## diffusion of the pair of substitutional Ru and a vacancy on Al sites along the Σ3 (112)[1-10] symmetric tilt grain boundary in CsCl-type RhAl
RPBE results
remark: not checked against measurements; the defect's lowest form includes an antisite, and might come apart; a path might leave an antisite behind; not relaxed in its magnetic state
migration energy barrier in the [111̄] direction: 2.71 eV

## Ni on the Sc site at the Σ5 (310)[001] symmetric tilt grain boundary of L1_2 Al₃Sc, solute coverage 0.95 atoms/nm²
DFT (PBEsol) results
remark: not checked against measurements
segregation energy at the most favourable site relative to the corresponding bulk Al₃Sc site, negative if bound: -1.09 eV

## the first transition state in the aqueous cleavage of the Si-O bond of Si(OH)F2-OSiH3 (a cluster model of SiO2) by H3PO4, 4 further explicit waters, etchant at 1 mol/L, associative path; at this point: Si-O forms
ωB97M-V/SMD//B3LYP-D4 results
Wiberg bond index of the Si–O bond to the leaving group: 0.73
IAO partial charge of the central Si: 2.00 e
IAO charge on the leaving O: -1.02 e
Wiberg bond order (WBO) of the forming silicon–oxygen bond: 0.22

## indium gallium oxide (amorphous, 1 In per 2 Ga), In atom (bonded to 5 O; 3.76 Å from the defect) at interstitial H (charge +1; as a hydroxyl; nearest metals Ga at 2.2 Å, Ga at 2.4 Å, Ga at 2.5 Å, In at 2.9 Å and Ga at 3.3 Å)
r2SCAN meta-GGA results
remark: such values missed their lab check, which had only other elements; a learned potential made the glass
¹¹⁵In nuclear quadrupole coupling constant (C_Q): 401 MHz
asymmetry parameter of the nuclear quadrupole interaction: 0.61

## Pd at an Hf site in a-Hf₄₁Si₁₁N₄₈, site-averaged
PBEsol on r2SCAN geometries results
remark: not checked against measurements; a learned potential made the glass; other atoms move most in some hops; some hops don't start from their lowest state; sites were chosen for an easy hop of the host's atom
E_m (hop into adjacent Hf vacancy): 0.98 eV

## gallium zinc oxide (amorphous, 1 Ga per 1 Zn), O atom (bonded to 1 Ga and 3 Zn; 3.14 Å from the defect) at an O vacancy holding two H (charge +2; as one H on metal and a hydroxyl; the missing O was bonded to 2 Ga and 1 Zn; nearest metals Ga at 1.8 Å, Zn at 2.2 Å, Ga at 2.9 Å, Zn at 3.1 Å and Ga at 3.2 Å)
HSE06 on r2SCAN geometries results
remark: such values missed their lab check; a learned potential made the glass; the sign means little, as η is near 1
¹⁷O NMR quadrupolar coupling parameter C_Q: 2.00 MHz

## fourth transition state in the aqueous cleavage of the Si-O bond of Si(NH2)(OH)2-OSiH3 (a cluster model of silicon oxynitride) by HO2⁻ (keeping its O-O bond), 3 further explicit waters, etchant at 1 mol/L, associative path; at this point: Si-O breaks
ωB97M-V/SMD//B3LYP-D4 results
Wiberg bond index of the Si–O bond to the leaving group: 0.14
IAO partial charge of the central Si: 1.81 e
IAO charge on the leaving O: -1.03 e

## bilayer of BiTeCl (Te-Bi-Cl from the bottom) on BiTeCl (Cl-Bi-Te from the bottom) in AcB AcB stacking, anion positions in capital letters, lowest atomic plane first
r2SCAN+rVV10 results
remark: not checked against measurements
zone-center VBM energy with the top-side vacuum level set to zero: -6.592 eV
layer 1 contribution to the VBM (layers counted from the bottom): 50 %
layer 2 contribution to the VBM (layers counted from the bottom): 50 %
E_C(Γ) − E_vac,top: -5.034 eV
fraction of the CBM state localized on layer 1 from the bottom: 50 %
fraction of the CBM state localized on layer 2 from the bottom: 50 %

## tungsten (W) (Im3̄m), (523)-oriented surface, miscut from (211), without reconstruction
RPBE on rescaled PBEsol geometries results
remark: not checked against measurements
surface energy σ: 3.4 J/m²
measured: W (Im-3m): mean surface energy 2.8 J/m² (solid-vapor surface)

## Si on Ru's site in amorphous Ru80P20, mean over sites
r2SCAN meta-GGA results
remark: a learned potential made the glass
Bader charge of Si: 0.63 e
volume of the Bader basin of Si: 10.9 Å³
magnetic moment of Si: 0 μB
nearest-neighbor distance of Si: 2.43 Å

## CH3NC(CH3)NCH2 adsorbed on Cu(111)
r2SCAN+rVV10//rev-vdW-DF2 results
remark: the same calculation in rev-vdW-DF2 missed its lab check
E_ad (negative = bound): -2.03 eV
formation energy relative to CH₄(g), NH₃(g) and H₂(g): 4.88 eV

## CH₃N(CH₂)CHC(CH₂)O adsorbed on the NiSi (010) facet terminated by nickel and silicon (b axis shortest, c axis longest)
rev-vdW-DF2 results
remark: this method missed its lab check
E_f (vs. CH₄(g), H₂O(g), NH₃(g), H₂(g)): 3.44 eV

## gas-phase dissociative ionization e⁻ + S(NHMe)(NEtMe) → S(NEtMe)⁺ + NHMe + 2 e⁻
r2SCAN-D4//ωB97X-D3(BJ) results
remark: not checked against measurements
thermochemical threshold at 0 K: 9.61 eV

## isolated Ta adatom on single-layer WSe₂
r2SCAN+rVV10 results
remark: this method missed its lab check on barriers; the adatom is metastable, as it's lower once it enters or rearranges the surface; it may sink or react before it hops
ΔE_hop, easy direction: 0.633 eV

## α-cristobalite SiO₂(101) with 4.9 Q³ silanols/nm², N atom (in a molecule with no bond to the surface; bonded to H, N and C; accepting an H bond from O, donating an H bond to O) of intact adsorbed MeNHNH2, 0.61 nm⁻² coverage
r2SCAN+rVV10 results
interatomic distance between bonded N and H atoms: 1.02 Å
r(N-N): 1.43 Å
interatomic distance between bonded N and C atoms: 1.46 Å
acceptor···H separation in the H bond accepted from O–H: 1.69 Å
r(H···O) as hydrogen-bond donor: 2.05 Å
z coordinate relative to the highest non-hydrogen atom of the slab without adsorbate: 1.2 Å

## C on Ga's site with added H near the interface of Si3N4 on the polar faces of GaN, in the GaN, 3.7 Å away from interface 1 with Si₃N₄, gallium face (0001)
r2SCAN meta-GGA results
remark: one site in one model; the passivant doesn't stay bonded at the defect; the same calculation in HSE06 missed its lab check
Fermi level position above the GaN VBM where the stable charge state changes between +2 and 0: 1.44 eV

## rock salt lead(II) selenide, Bi_Se, under the most favourable growth conditions for the dopant, Δμ_Bi = 0 eV and Δμ_Se = -1.33 eV relative to the elemental phases
r2SCAN+rVV10 with HSE06 band edges + a hydrogenic model with r2SCAN's band mass results
remark: not checked against measurements
ΔE_f(q = 0) with the Fermi energy at the VBM: 1.12 eV

## indium gallium oxide (amorphous, 3 In per 1 Ga), O atom (bonded to 3 In and 1 Ga; 3.40 Å from the defect) at interstitial H (charge +1; as a hydroxyl; nearest metals In at 2.5 Å, In at 2.7 Å, In at 2.9 Å, In at 3.2 Å and In at 3.3 Å)
HSE06 on r2SCAN geometries results
remark: such values missed their lab check; a learned potential made the glass
¹⁷O NMR quadrupolar coupling parameter C_Q: 3.62 MHz

## reaction Al(CH3)* + H* → Al* + CH4* on Al/Cu-terminated η2-CuAl(001) (axes b < c < a)
rev-vdW-DF2 results
breaking Al-C bond distance at the TS: 2.23 Å
carbon-hydrogen distance in the activated complex (bond being formed): 1.50 Å
absolute value of the transition-state imaginary frequency, frozen slab: 1335 cm⁻¹
net charge on the adsorbate at the saddle point (Bader partitioning): -0.29 e
zero-point energy contribution to the forward activation barrier: -0.02 eV

## O vacancy near the a-Al₂O₃/ZnO(112̄0) interface, 2.3-Å depth into ZnO relative to interface 1, bonded to 4 Zn atoms
HISS results
remark: one site in one model; the same calculation in HSE06 missed its lab check
Fermi level position above the ZnO VBM where the stable charge state changes between +2 and 0: 2.85 eV

## TiN(100) with 2 O substituted for each N at 2.8 per nm², from the bare surface, recoil ejection of TiO3 from the surface, outward-normal kick to the whole TiO₃ group incl. shared ligands, 3 Ti-N and 8 O-Ti bonds to the surface, Ti 1.64 Å below the highest atom, 0.71 nm² cell, 0 K, one trajectory, 19.26 eV recoil
r2SCAN molecular dynamics results
height gain of the TiO₃ after 8.57 fs: 0.520 Å
height gain of the TiO₃ after 17.62 fs: 1.03 Å
height gain of the TiO₃ after 27.25 fs: 1.50 Å
height gain of the TiO₃ after 39.85 fs: 2.01 Å
height gain of the TiO₃ after 54.91 fs: 2.50 Å
height gain of the TiO₃ after 76.51 fs: 3.06 Å

## amorphous InGaZnO₄ (a-InGaZnO₄), In atom (bonded to 4 O and 1 H; to 5 O without the defect; 1.77 Å from the defect) at an O vacancy with one H 2.7 Å away (charge -1; as H on metal; the missing O was bonded to 1 In and 2 Zn; the metals nearest to the vacant site are Zn at 1.2 Å, Zn at 1.8 Å, In at 2.3 Å, Ga at 2.9 Å and Ga at 2.9 Å)
LAK on r2SCAN geometries results
remark: such values missed their lab check, which had only other elements; a learned potential made the glass; metals trap two of the electrons, and in HSE06 such forms are almost never as stable as charge +1
¹¹⁵In nuclear quadrupole coupling constant (C_Q): -358 MHz

## AlIr (Pm3̄m), unsupported nanowire of diameter 2.44 nm with its axis along [100], made, 104 atoms/cell, cell formula Al₅₂Ir₅₂
r2SCAN meta-GGA results
g(E_F), electronic density of states per atom at the Fermi level: 0.219 states/(eV atom)

## one additional He atom incorporated in an amorphous Ta₂N matrix, one supercell, highest-energy transition state of the easiest percolating path, with Ta atoms at 1.90, 2.00 and 2.30 Å, ZPE not included
r2SCAN meta-GGA results
remark: not checked against measurements; for H in metallic glasses such barriers are mostly above the measured ones; a learned potential made the glass
activation energy of permeation per atom, from He gas: 3.86 eV
diffusivity activation energy (E_a): 2.61 eV

## Pt(111) (clean surface), ordered monolayer of the phosphonic acid C6H2F5O3P (R-PO(OH)2 → RPO3H* + ½ H2, R = pentafluorophenyl), Γ = 4.28 molecules nm⁻², 2/cell
optB88-vdW on rev-vdW-DF2 geometries results
remark: not checked against measurements; noisy by about 0.05 eV
bare-surface work function Φ_0: 5.99 eV

## zinc(II) oxide (ZnO), Nᵢ, charge state +1, 2 unpaired electrons, free-carrier scattering neglected, defect concentration 1 × 10²⁰ cm⁻³
HSE06 (partly with r2SCAN force constants) + T-matrix and Boltzmann transport results
remark: the same calculation in r2SCAN missed its lab check on dopants that give free carriers; the defect's scattering is probably a little low; leaves out scattering by the defect's spin or reorientation; from a small supercell, whose images affect the defect strongly
average phonon-defect scattering rate at 1.5 THz: 1.4 ns⁻¹
average phonon-defect scattering rate at 2 THz: 7.6 ns⁻¹
average phonon-defect scattering rate at 3 THz: 64 ns⁻¹
average phonon-defect scattering rate at 4 THz: 58 ns⁻¹

## AlH3(N(CH3)3) adsorbed on Mo(110) precovered with 14.3 Al per nm², 1.12 nm² cell
rev-vdW-DF2 results
remark: this method missed its lab check on clean surfaces
E_ad (negative = bound): -1.70 eV

## N₂O* → N₂* + O* on Ru(0001) with 1.3 1,5-cyclooctadiene molecules per nm² preadsorbed, 1.59 nm² cell, cod: 1,5-cyclooctadiene
optB88-vdW//rev-vdW-DF2 results
remark: not checked against measurements
Δ_rE for separately adsorbed species: -2.81 eV

## hexagonal wurtzite Al₀.₆₇Sc₀.₃₃N(0001) slab between the Ti-terminated (111) surfaces of two TiN electrodes shorted together, 8 cation planes thick, ordered alloy with zigzag chains of the rarer cation, rock-salt TiN strained to fit the film, abrupt single-domain model, with 1/3 H added for each outermost cation at its top interface, polarized toward the top interface
LDA on r2SCAN+rVV10 geometries results
remark: not checked against measurements; the electrode is strained by up to 5.6%
change in conduction band offset at the top electrode relative to the stoichiometric interface: -0.25 eV

## tetragonal (P42/nmc) HfO2 with Si on 3.12% of the cation sites and Sn on 3.12% of the cation sites, stress-free, one quasi-random Hf30SiSnO64 cell
HSE06 on r2SCAN+rVV10 geometries results
remark: the same calculation in r2SCAN+rVV10 missed its lab check; the tetragonal cell is distorted, and is tetragonal only on average
energy difference from the polar Pca2_1 phase, E − E(Pca2_1): 11.3 meV per formula unit

## amorphous In-Ga-Zn-O (In:Ga:Zn = 1:3:6), H atom (neighbours Zn at 1.65 Å (which has 4 O), Zn at 1.70 Å (3 O); nearest O at 2.32 and 2.54 Å) at interstitial H (charge -1; as H on metal; nearest metals Zn at 1.7 Å, Zn at 1.7 Å, Ga at 2.9 Å, Zn at 3.1 Å and Ga at 3.4 Å)
HSE06 on r2SCAN geometries results
remark: such values missed their lab check, which had only other elements; a learned potential made the glass; usually not the lowest form at this charge; the sign means little, as η is near 1
quadrupolar coupling C_Q(²H): 0.044 MHz
asymmetry parameter of the nuclear quadrupole interaction: 0.95

## interstitial oxygen near the interface between amorphous ZrO₂ and the underlying amorphous Al₂O₃, layer: amorphous ZrO₂, distance from interface 1: 2.7 Å, bonded atoms: 1 Al + 1 O (charge +2), 3 Al (charge -2)
HSE06 hybrid DFT results
remark: one site in one model; the defect moves or rebonds away from this site; its depth differs with its charge
total spin moment in charge state +1: 1 μB
shortest interatomic distance from the O atom to a bonded neighbor, O, charge state +1: 1.290 Å
atomic charge of O in the intrinsic atomic orbital basis, charge state +1: -0.20 e
largest atomic Hirshfeld spin population, on O, charge state +1: 0.45 μB